Calculated properties

Q: What does LDA give for Al-doped polar orthorhombic HfO₂ (Pca2₁) with Al on 6.25% of cation sites and charge-compensating vacancies on 1.56% of O sites ((111) layer under equibiaxial strain of -1%, one Hf₃₀Al₂O₆₃ special quasi-random cell, domain-wall-free polarization reversal through the tetragonal phase) (remark: not checked against measurements; the tetragonal structure is distorted)?
A: The energy barrier for polarization reversal is 50.2 meV per formula unit, the ΔE(reversed − initial), same dopant site occupancy is 34.6 meV per formula unit and the half of the polarisation reversal 2P_s along the c-axis is 48.9 μC/cm².